Simulation summary

Calculations on the reaction chd* → cyclo[CH2CHCHCHCHCH]* + H* on Ru(0001) precovered with 11.8 F per nm² (1.02 nm² cell, chd: 1,3-cyclohexadiene) with harmonic transition-state theory on optB88-vdW//rev-vdW-DF2 (remark: the same calculation in rev-vdW-DF2 missed its lab check on clean surfaces' barriers; the barrier may be too low, as DFT didn't follow the whole path; any barrier to entering the layer is left out; may be too fast, as any rise to the separated fragments isn't counted) yield a log10 of the probability of reaction per impinging gas molecule at 300 °C, provided the layer does not block it of 0.0.
Calculations on NH3* → NH2* + H* on Ir(211) precovered with 1.6 hfac nm⁻² (1.82 nm² cell, hfac: hexafluoroacetylacetonate) with harmonic transition-state theory on r²SCAN+rVV10//rev-vdW-DF2 (remark: the same calculation in rev-vdW-DF2 missed its lab check on clean surfaces' barriers; any barrier to entering the layer is left out) yield a log10 of the probability of reaction per impinging gas molecule at 300 °C, provided the layer does not block it of 0.0.
With harmonic transition-state theory on optB88-vdW//rev-vdW-DF2, we obtain for MoOCl3(ads) → MoOCl2(ads) + Cl(ads) on Mo(110) at a Si precoverage of 10.7 nm⁻² (surface cell area 1.12 nm²) (remark: the same calculation in rev-vdW-DF2 missed its lab check on clean surfaces' barriers; may be too fast, as any rise to the separated fragments isn't counted) a log10 of the reactive sticking probability at 300 °C of 0.0.
Calculations on RhF6(ads) → RhF5(ads) + F(ads) on Rh(111) at a Zn precoverage of 15.9 nm⁻² (surface cell area 1.01 nm²) with harmonic transition-state theory on RPBE//rev-vdW-DF2 (remark: may be too fast, as any rise to the separated fragments isn't counted; further bonds break past the saddle) yield a log10 of the reactive sticking probability at 300 °C of 0.0.